Simulation summary

Crystal & Symmetry & Method & Result \\
\hline
LiAcTc$_2$O$_6$ & R$\bar{3}$ & DFT-r2SCAN & formation energy -2.28 eV/atom \\
Cs$_2$AsF$_5$ & Cm & DFT-r2SCAN & net magnetic moment 0.00 μB/atom \\